{"compound": "yttrium gallium garnet (Y3Ga5O12)", "method": "SevenNet-0 (machine-learned potential)", "shear modulus (Hill average) [GPa]": 73.43, "Young's modulus (Hill average) [GPa]": 189.7, "elastic constant C11 [GPa]": 242.9, "elastic constant C12 [GPa]": 106.6, "elastic constant C44 [GPa]": 77.14, "Poisson's ratio (Hill average)": 0.292, "observed": "shear modulus = 92 GPa (garnet, single crystal, average from measured elastic constants, Brillouin scattering), Young's modulus = 235 GPa (garnet, single crystal, average from measured elastic constants, Brillouin scattering), C11 = 287 GPa (single crystal), C12 = 117 GPa (garnet), C44 = 95.5 GPa (garnet, single crystal, 300 K), Poisson's ratio = 0.28 (garnet, single crystal, average from measured elastic constants, Brillouin scattering)"}